DFT results

Compound	Space group	System	Functional	Result
tetragonal BeCu2GeTe4	I-4, no. 82	neutral interstitial germanium, 40-atom simulation cell, with respect to the elemental phases	PBEsol	formation energy 1.45 eV
hexagonal GeSi2	P6_3/mmc, no. 194	antimony-for-germanium substitution, on 1 of 12 sublattice sites	r²SCAN	substitution energy 1.13 eV
monoclinic ordered MoSe1.25Te0.75	Cm, no. 8	-	PET-MAD-S 1.6+D3(BJ) (machine-learned potential)	shear modulus (Hill average) 32.93 GPa; Young's modulus (Hill average) 78.43 GPa; Poisson's ratio (Hill average) 0.191
CdSnZn2Te4	C2/m	-	r²SCAN	formation energy -0.29 eV/atom